{"compound": "amorphous indium gallium zinc oxide with an atomic ratio of In:Ga:Zn = 2:3:1", "system": "O atom (bonded to 3 Ga and 1 Zn; to 2 Ga and 1 Zn without the defect; 3.01 Å from the defect) at interstitial H (charge -1; as H on metal; nearest metals Zn at 1.6 Å, Ga at 1.9 Å, Zn at 2.3 Å, Ga at 2.8 Å and Ga at 3.0 Å)", "method": "r²SCAN", "remark": "not checked against measurements; a learned potential made the glass; usually not the lowest form at this charge; without the cell's charged background, about 0.2 eV higher per unit of positive charge; with the core hole its sign may differ", "initial-state O 1s core-level shift (CLS) from the mean O binding energy in the defect-free film [eV]": -0.12, "initial-state chemical shift of the O 1s XPS binding energy from the same atom's defect-free value [eV]": -0.31}
{"compound": "amorphous Ga2O3", "system": "O atom (neighbours Ga at 1.87 Å (which has 4 O), Ga at 1.89 Å (5 O), Ga at 1.89 Å (4 O); 3.48 Å from the defect) at an O vacancy holding two H (charge 0; as two H on metals; the missing O was bonded to 3 Ga; nearest metals Ga at 1.6 Å, Ga at 1.8 Å, Ga at 2.7 Å, Ga at 2.8 Å and Ga at 3.4 Å)", "method": "r²SCAN", "remark": "not checked against measurements; a learned potential made the glass; with the core hole its sign may differ", "initial-state O 1s core-level shift (CLS) from the mean O binding energy in the defect-free film [eV]": 0.91, "initial-state chemical shift of the O 1s XPS binding energy from the same atom's defect-free value [eV]": 0.48}
{"compound": "a-Ga-Zn-O (cation ratio Ga:Zn = 1:5)", "system": "O atom (neighbours Zn at 1.86 Å (which has 4 O), Zn at 1.90 Å (4 O), Zn at 1.93 Å (4 O); 2.78 Å from the defect) at an O vacancy holding one H (charge -1; as H on metal; the missing O was bonded to 4 Zn; nearest metals Zn at 1.8 Å, Zn at 1.8 Å, Zn at 2.2 Å, Zn at 2.7 Å and Zn at 3.3 Å)", "method": "r²SCAN", "remark": "not checked against measurements; a learned potential made the glass; metals trap two of the electrons, and in HSE06 such forms are almost never as stable as charge +1; without the cell's charged background, about 0.2 eV higher per unit of positive charge; with the core hole its sign may differ", "initial-state O 1s core-level shift (CLS) from the mean O binding energy in the defect-free film [eV]": -0.51, "initial-state chemical shift of the O 1s XPS binding energy from the same atom's defect-free value [eV]": 0.41}
{"compound": "a-InGaZnO4 (cooling rate 3 K/ps)", "system": "O atom (neighbours Ga at 1.84 Å (which has 4 O), Ga at 1.86 Å (4 O), In at 2.19 Å (5 O)), defect-free, quenched sample 2", "method": "r²SCAN", "remark": "not checked against measurements; a learned potential made the glass", "initial-state O 1s core-level shift (CLS) from the mean O binding energy in the defect-free film [eV]": 0.18}
{"compound": "a-Ga-Zn-O (cation ratio Ga:Zn = 5:1)", "system": "O atom (bonded to 3 Ga; 3.01 Å from the defect) at an O vacancy holding two H (charge +2; as one H on metal and a hydroxyl; the missing O was bonded to 2 Ga and 2 Zn; nearest metals Ga at 1.8 Å, Zn at 2.2 Å, Ga at 2.3 Å, Zn at 2.5 Å and Ga at 3.2 Å)", "method": "r²SCAN", "remark": "not checked against measurements; a learned potential made the glass; without the cell's charged background, about 0.2 eV higher per unit of positive charge; with the core hole its sign may differ", "initial-state O 1s core-level shift (CLS) from the mean O binding energy in the defect-free film [eV]": 0.84, "initial-state chemical shift of the O 1s XPS binding energy from the same atom's defect-free value [eV]": 0.36}
{"compound": "amorphous indium gallium zinc oxide with an atomic ratio of In:Ga:Zn = 3:1:1", "system": "O atom (bonded to 3 In; 1.87 Å from the defect) at interstitial H (charge +1; as a hydroxyl; nearest metals In at 2.5 Å, Ga at 2.6 Å, In at 2.7 Å, In at 2.7 Å and In at 2.8 Å)", "method": "r²SCAN", "remark": "not checked against measurements; a learned potential made the glass; without the cell's charged background, about 0.2 eV higher per unit of positive charge; with the core hole its sign may differ", "initial-state O 1s core-level shift (CLS) from the mean O binding energy in the defect-free film [eV]": 0.09, "initial-state chemical shift of the O 1s XPS binding energy from the same atom's defect-free value [eV]": 0.38}
{"compound": "a-In-Zn-O (cation ratio In:Zn = 1:1)", "system": "O atom (bonded to 3 In; to 3 In and 1 Zn without the defect; 2.95 Å from the defect) at an O vacancy holding two H (charge 0; as two H on metals; the missing O was bonded to 2 In and 1 Zn; nearest metals Zn at 1.9 Å, In at 2.0 Å, In at 2.1 Å, In at 3.1 Å and In at 3.4 Å)", "method": "r²SCAN", "remark": "not checked against measurements; a learned potential made the glass; includes a lasting rearrangement of the glass; with the core hole its sign may differ", "initial-state O 1s core-level shift (CLS) from the mean O binding energy in the defect-free film [eV]": -0.17, "initial-state chemical shift of the O 1s XPS binding energy from the same atom's defect-free value [eV]": -0.28}
{"compound": "amorphous indium gallium zinc oxide with an atomic ratio of In:Ga:Zn = 3:1:2", "system": "O atom (bonded to 2 In and 1 Zn; to 2 In and 2 Zn without the defect; 3.11 Å from the defect) at an O vacancy (charge +2; the missing O was bonded to 3 In and 1 Zn; nearest metals Zn at 1.9 Å, In at 2.3 Å, In at 2.4 Å, In at 2.6 Å and In at 3.4 Å)", "method": "r²SCAN", "remark": "not checked against measurements; a learned potential made the glass; includes a lasting rearrangement of the glass; without the cell's charged background, about 0.2 eV higher per unit of positive charge; with the core hole its sign may differ", "initial-state O 1s core-level shift (CLS) from the mean O binding energy in the defect-free film [eV]": 0.16, "initial-state chemical shift of the O 1s XPS binding energy from the same atom's defect-free value [eV]": -0.31}
{"compound": "amorphous indium gallium zinc oxide with an atomic ratio of In:Ga:Zn = 1:1:2", "system": "O atom (bonded to 2 In and 2 Zn; 3.69 Å from the defect) at interstitial H (charge +1; as a hydroxyl; nearest metals Zn at 2.3 Å, In at 2.6 Å, In at 2.8 Å, Ga at 2.8 Å and Zn at 3.3 Å)", "method": "r²SCAN", "remark": "not checked against measurements; a learned potential made the glass; without the cell's charged background, about 0.2 eV higher per unit of positive charge; with the core hole its sign may differ", "initial-state O 1s core-level shift (CLS) from the mean O binding energy in the defect-free film [eV]": 0.12, "initial-state chemical shift of the O 1s XPS binding energy from the same atom's defect-free value [eV]": 0.13}
{"compound": "amorphous In-Ga oxide (In:Ga = 1:5)", "system": "O atom (bonded to 1 In and 2 Ga; 3.94 Å from the defect) at an O vacancy (charge +2; the missing O was bonded to 1 In and 3 Ga; nearest metals In at 2.0 Å, Ga at 2.2 Å, Ga at 2.4 Å, Ga at 2.8 Å and Ga at 3.3 Å)", "method": "r²SCAN", "remark": "not checked against measurements; a learned potential made the glass; includes a lasting rearrangement of the glass; without the cell's charged background, about 0.2 eV higher per unit of positive charge; with the core hole its sign may differ", "initial-state O 1s core-level shift (CLS) from the mean O binding energy in the defect-free film [eV]": 0.21, "initial-state chemical shift of the O 1s XPS binding energy from the same atom's defect-free value [eV]": 0.23}
{"compound": "amorphous indium gallium zinc oxide with an atomic ratio of In:Ga:Zn = 3:2:1", "system": "O atom (bonded to 2 In and 1 Zn; 3.77 Å from the defect) at interstitial H (charge +1; as a hydroxyl; nearest metals Ga at 2.4 Å, Ga at 2.7 Å, In at 2.8 Å, Ga at 3.1 Å and Ga at 3.4 Å)", "method": "r²SCAN", "remark": "not checked against measurements; a learned potential made the glass; without the cell's charged background, about 0.2 eV higher per unit of positive charge; with the core hole its sign may differ", "initial-state O 1s core-level shift (CLS) from the mean O binding energy in the defect-free film [eV]": 0.19, "initial-state chemical shift of the O 1s XPS binding energy from the same atom's defect-free value [eV]": 0.03}
{"compound": "amorphous In-Ga oxide (In:Ga = 3:1)", "system": "O atom (neighbours Ga at 1.81 Å (which has 4 O), Ga at 1.99 Å (5 O), In at 2.10 Å (6 O)), defect-free, quenched sample 2", "method": "r²SCAN", "remark": "not checked against measurements; a learned potential made the glass", "initial-state O 1s core-level shift (CLS) from the mean O binding energy in the defect-free film [eV]": 0.01}
{"compound": "a-In-Zn-O (cation ratio In:Zn = 1:5)", "system": "O atom (bonded to 1 In and 3 Zn; 2.95 Å from the defect) at an O vacancy holding two H (charge +2; as one H on metal and a hydroxyl; the missing O was bonded to 1 In and 3 Zn; nearest metals Zn at 1.9 Å, Zn at 2.2 Å, In at 2.3 Å, Zn at 2.8 Å and Zn at 3.1 Å)", "method": "r²SCAN", "remark": "not checked against measurements; a learned potential made the glass; without the cell's charged background, about 0.2 eV higher per unit of positive charge; with the core hole its sign may differ", "initial-state O 1s core-level shift (CLS) from the mean O binding energy in the defect-free film [eV]": 0.54, "initial-state chemical shift of the O 1s XPS binding energy from the same atom's defect-free value [eV]": 0.04}
{"compound": "amorphous In-Ga-Zn oxide (In:Ga:Zn = 1:2:1)", "system": "O atom (bonded to 1 In and 2 Ga; to 1 In and 3 Ga without the defect; 3.90 Å from the defect) at an O vacancy (charge +2; the missing O was bonded to 1 In and 2 Ga; nearest metals In at 1.8 Å, Ga at 1.9 Å, Ga at 2.2 Å, Ga at 3.5 Å and Zn at 3.7 Å)", "method": "r²SCAN", "remark": "not checked against measurements; a learned potential made the glass; includes a lasting rearrangement of the glass; without the cell's charged background, about 0.2 eV higher per unit of positive charge; with the core hole its sign may differ", "initial-state O 1s core-level shift (CLS) from the mean O binding energy in the defect-free film [eV]": 0.28, "initial-state chemical shift of the O 1s XPS binding energy from the same atom's defect-free value [eV]": 0.35}
{"compound": "amorphous indium gallium zinc oxide with an atomic ratio of In:Ga:Zn = 2:1:1", "system": "O atom (bonded to 1 In, 1 Ga and 2 Zn; to 1 In, 1 Ga and 1 Zn without the defect; 2.70 Å from the defect) at an O vacancy holding two H (charge 0; as two H on metals; the missing O was bonded to 3 In and 1 Zn; nearest metals In at 2.0 Å, In at 2.2 Å, In at 2.3 Å, Zn at 3.1 Å and Ga at 3.6 Å)", "method": "r²SCAN", "remark": "not checked against measurements; a learned potential made the glass; with the core hole its sign may differ", "initial-state O 1s core-level shift (CLS) from the mean O binding energy in the defect-free film [eV]": 0.30, "initial-state chemical shift of the O 1s XPS binding energy from the same atom's defect-free value [eV]": 0.15}
{"compound": "amorphous indium gallium zinc oxide with an atomic ratio of In:Ga:Zn = 4:2:3", "system": "O atom (bonded to 1 In and 2 Zn; 3.02 Å from the defect) at an O vacancy holding one H (charge +1; as H on metal; the missing O was bonded to 1 In, 1 Ga and 2 Zn; nearest metals Zn at 1.8 Å, Zn at 2.1 Å, In at 2.5 Å, Ga at 2.9 Å and Zn at 3.4 Å)", "method": "r²SCAN", "remark": "not checked against measurements; a learned potential made the glass; without the cell's charged background, about 0.2 eV higher per unit of positive charge; with the core hole its sign may differ", "initial-state O 1s core-level shift (CLS) from the mean O binding energy in the defect-free film [eV]": 0.12, "initial-state chemical shift of the O 1s XPS binding energy from the same atom's defect-free value [eV]": 0.03}
{"compound": "amorphous In2O3", "system": "O atom (bonded to 3 In; 3.86 Å from the defect) at an O vacancy holding one H (charge +1; as H on metal; the missing O was bonded to 3 In; nearest metals In at 2.1 Å, In at 2.3 Å, In at 3.1 Å, In at 3.7 Å and In at 3.9 Å)", "method": "r²SCAN", "remark": "not checked against measurements; a learned potential made the glass; includes a lasting rearrangement of the glass; without the cell's charged background, about 0.2 eV higher per unit of positive charge; with the core hole its sign may differ", "initial-state O 1s core-level shift (CLS) from the mean O binding energy in the defect-free film [eV]": -0.32, "initial-state chemical shift of the O 1s XPS binding energy from the same atom's defect-free value [eV]": -0.31}
{"compound": "a-Ga-Zn-O (cation ratio Ga:Zn = 2:1)", "system": "O atom (bonded to 2 Ga and 2 Zn; 2.98 Å from the defect) at interstitial H (charge +1; as a hydroxyl; nearest metals Ga at 2.4 Å, Zn at 2.5 Å, Ga at 2.7 Å, Ga at 2.8 Å and Zn at 2.8 Å)", "method": "r²SCAN", "remark": "not checked against measurements; a learned potential made the glass; without the cell's charged background, about 0.2 eV higher per unit of positive charge; with the core hole its sign may differ", "initial-state O 1s core-level shift (CLS) from the mean O binding energy in the defect-free film [eV]": 0.53, "initial-state chemical shift of the O 1s XPS binding energy from the same atom's defect-free value [eV]": 0.20}
{"compound": "amorphous indium gallium zinc oxide with an atomic ratio of In:Ga:Zn = 5:1:6", "system": "O atom (bonded to 1 In and 3 Zn; 2.72 Å from the defect) at an O vacancy holding one H (charge +1; as H on metal; the missing O was bonded to 1 In and 3 Zn; nearest metals Zn at 1.8 Å, In at 2.1 Å, Zn at 2.4 Å, Zn at 2.4 Å and In at 3.6 Å)", "method": "r²SCAN", "remark": "not checked against measurements; a learned potential made the glass; without the cell's charged background, about 0.2 eV higher per unit of positive charge; with the core hole its sign may differ", "initial-state O 1s core-level shift (CLS) from the mean O binding energy in the defect-free film [eV]": -0.25, "initial-state chemical shift of the O 1s XPS binding energy from the same atom's defect-free value [eV]": 0.42}
{"compound": "amorphous In-Ga-Zn oxide (In:Ga:Zn = 1:3:2)", "system": "O atom (bonded to 1 In and 2 Ga; 3.06 Å from the defect) at an O vacancy (charge +2; the missing O was bonded to 2 In and 1 Zn; nearest metals In at 2.2 Å, In at 2.5 Å, Zn at 2.7 Å, Ga at 3.4 Å and Ga at 3.5 Å)", "method": "r²SCAN", "remark": "not checked against measurements; a learned potential made the glass; includes a lasting rearrangement of the glass; without the cell's charged background, about 0.2 eV higher per unit of positive charge; with the core hole its sign may differ", "initial-state O 1s core-level shift (CLS) from the mean O binding energy in the defect-free film [eV]": -0.10, "initial-state chemical shift of the O 1s XPS binding energy from the same atom's defect-free value [eV]": 0.64}
{"compound": "amorphous indium gallium zinc oxide with an atomic ratio of In:Ga:Zn = 1:3:6", "system": "O atom (bonded to 3 Zn; 3.04 Å from the defect) at interstitial H (charge -1; as a hydroxyl; nearest metals Ga at 2.3 Å, Zn at 2.4 Å, Zn at 2.7 Å, Zn at 2.8 Å and In at 3.0 Å)", "method": "r²SCAN", "remark": "not checked against measurements; a learned potential made the glass; metals trap two of the electrons, and in HSE06 such forms are almost never as stable as charge +1; without the cell's charged background, about 0.2 eV higher per unit of positive charge; with the core hole its sign may differ", "initial-state O 1s core-level shift (CLS) from the mean O binding energy in the defect-free film [eV]": -0.45, "initial-state chemical shift of the O 1s XPS binding energy from the same atom's defect-free value [eV]": 0.24}
{"compound": "a-In-Zn-O (cation ratio In:Zn = 2:1)", "system": "O atom (bonded to 3 In and 1 Zn; 2.82 Å from the defect) at an O vacancy (charge +2; the missing O was bonded to 3 In; nearest metals In at 2.2 Å, In at 2.4 Å, In at 2.6 Å, In at 3.2 Å and Zn at 3.3 Å)", "method": "r²SCAN", "remark": "not checked against measurements; a learned potential made the glass; without the cell's charged background, about 0.2 eV higher per unit of positive charge; with the core hole its sign may differ", "initial-state O 1s core-level shift (CLS) from the mean O binding energy in the defect-free film [eV]": 0.97, "initial-state chemical shift of the O 1s XPS binding energy from the same atom's defect-free value [eV]": 0.37}
{"compound": "amorphous indium gallium zinc oxide with an atomic ratio of In:Ga:Zn = 10:1:1", "system": "O atom (bonded to 2 In, 1 Ga and 1 Zn; 2.84 Å from the defect) at an O vacancy holding two H (charge 0; as two H on metals; the missing O was bonded to 2 In, 1 Ga and 1 Zn; nearest metals Ga at 2.2 Å, Zn at 2.2 Å, In at 2.2 Å, In at 2.3 Å and In at 3.6 Å)", "method": "r²SCAN", "remark": "not checked against measurements; a learned potential made the glass; with the core hole its sign may differ", "initial-state O 1s core-level shift (CLS) from the mean O binding energy in the defect-free film [eV]": 0.18, "initial-state chemical shift of the O 1s XPS binding energy from the same atom's defect-free value [eV]": 0.07}